| crystal | symmetry | case | method | remark | activation energy for H2O* dissociation (ML potential energies and geometries) [eV] | H2O dissociation TS energy from a machine-learning potential on structures it optimized [eV] |
|---|---|---|---|---|---|---|
| Ti4TaIr | No. 12 | (010)-oriented surface | PET-MAD, on structures that it relaxed and DFT didn't | on (010), nearest to Ti | 0.05 | -0.861 |